Simulation summary

V2MoMn (space group F-43m), (110) surface, 6.2 Å film
functional: DFT (r2SCAN)
density of states within about 0.2 eV of the Fermi level: 1.135 states/eV per atom

Ru4Co, (0001) film, about 11 Å thick ({111} on the underlying cubic axes), with Fe for the outermost Ru
functional: hybrid DFT (HSE06)
density of states within about 0.2 eV of the Fermi level: 0.488 states/eV per atom
spin polarisation near the Fermi level: -32.61 %
largest spin moment on one atom: 3.428 μB

Mg2GaAl2 (space group P2/m), (001) surface, 13.8 Å film
functional: MS-B86bl
density of states within about 0.2 eV of the Fermi level: 0.499 states/eV per atom

Ba₄AuAg₂ (space group C2/m), (010) face, 12.0 Å thick
functional: hybrid DFT (HSE06)
density of states within about 0.2 eV of the Fermi level: 0.702 states/eV per atom

ZrMn₂B₂ (space group I4/mmm), (100) face, 11.8 Å thick
functional: hybrid DFT (HSE06)
density of states within about 0.2 eV of the Fermi level: 0.321 states/eV per atom
spin polarisation near the Fermi level: 1.85 %
largest spin moment on one atom: 3.932 μB

MgIrZn, (110) slab, roughly 9 Å in thickness, outermost Mg sites occupied by Cd
functional: DFT (PBEsol)
density of states within about 0.2 eV of the Fermi level: 0.522 states/eV per atom

AgSn₄ (space group P4/nbm), (101) face, 6.6 Å thick
functional: SOGGA
remark: doubtful
density of states within about 0.2 eV of the Fermi level: 0.353 states/eV per atom

Y₃Au₅ (space group P6̄2m), (101̄0) face, 18.9 Å thick
functional: N12
density of states within about 0.2 eV of the Fermi level: 0.713 states/eV per atom

Au5Al, (10-10) film, about 13 Å thick ({11-20} on the underlying hexagonal axes), with Hg for the outermost Au
functional: DFT (r2SCAN)
density of states within about 0.2 eV of the Fermi level: 0.317 states/eV per atom

Ti₂V₂W₃ (space group R3̄m), (101̄1) face, 11.2 Å thick
functional: hybrid DFT (HSE06)
density of states within about 0.2 eV of the Fermi level: 0.521 states/eV per atom
spin polarisation near the Fermi level: -23.54 %
largest spin moment on one atom: 2.338 μB

L12 TiAl₃, (111) face, 6.8 Å thick
functional: DFT-LDA
density of states within about 0.2 eV of the Fermi level: 0.577 states/eV per atom

Ir₄Cu (space group I4/m)
functional: DFT-LDA
density of states within about 0.2 eV of the Fermi level: 0.877 states/eV per atom

La₆CuSe₅ (space group C2/m), (010) face, 12.7 Å thick
functional: DFT (PBEsol)
density of states within about 0.2 eV of the Fermi level: 0.769 states/eV per atom

YIr2B2 (space group Fddd), (010) surface, 4.6 Å film
functional: r2SCAN+SOC
density of states within about 0.2 eV of the Fermi level: 0.609 states/eV per atom

UCoP2 (space group P4/nmm)
functional: DFT-LDA
density of states within about 0.2 eV of the Fermi level: 1.764 states/eV per atom
spin polarisation near the Fermi level: 42.22 %
largest spin moment on one atom: 0.953 μB

CeHg₃ (space group P6₃/mmc)
functional: SCAN+rVV10
density of states within about 0.2 eV of the Fermi level: 1.073 states/eV per atom
spin polarisation near the Fermi level: 35.80 %
largest spin moment on one atom: 0.952 μB